Computed values

Q: What does DFT (PBE) give for tetragonal KLi₂PS₄(100) in I4̄2m (9.8 Å thick film)?
A: The mean distance to the nearest neighbour is 2.307 Å, the distance between the film's outermost nuclei is 8.974 Å and the shortest distance between two atoms is 2.037 Å.